## Hg2InBi5 [Cm], (010) surface
r²SCAN+rVV10 results
surface energy γ: 0.40 J/m^2

## Sc₂CuSe (scandium copper selenide) [Cmcm]
r2SCAN results
volume: 19.1 Å³/atom

## ZrTi₄N₆ (zirconium titanium nitride) [C2/m]
r2SCAN results
shear modulus μ: 160 GPa
Young's modulus: 392 GPa

## NbAs (niobium arsenide) [I4₁md]
PBEsol results
net magnetic moment μ: 0.00 μB/atom

## intermetallic BaAu₄Zn₆ [P6̄m2], (112̄2)-oriented surface
r2SCAN results
work function φ: 3.54 eV

## Sr₁₀O(PO₄)₆ [P3]
r2SCAN results
heat of formation: -3.14 eV/atom

## Pd₁₅TcSe₃₂ (palladium technetium selenide) [P1̄]
r2SCAN results
remark: the magnetic order is undecided
net magnetic moment μ: 0.03 μB/atom

## Sc₃AsTe₂ [R3̄m], (011̄2)-oriented surface
RPBE results
RPBE E_ads(NH₃, molecular): -0.78 eV